First-principles data

r²SCAN run on orthorhombic Ag5BiSe4 (silver bismuth selenide) (Immm) finished: band gap pressure coefficient = 12.5 meV/GPa, theoretical dE_g/d ln V = -0.73 eV, theoretical direct band gap deformation potential ∂Eg,dir/∂ln V = -0.37 eV, bulk modulus B = 58.1 GPa
r²SCAN+rVV10 run on C4H5CdN2O4P (P21/c) finished: band gap pressure coefficient = -76.0 meV/GPa, theoretical dE_g/d ln V = 1.96 eV, theoretical direct band gap deformation potential ∂Eg,dir/∂ln V = 1.85 eV, bulk modulus B = 25.8 GPa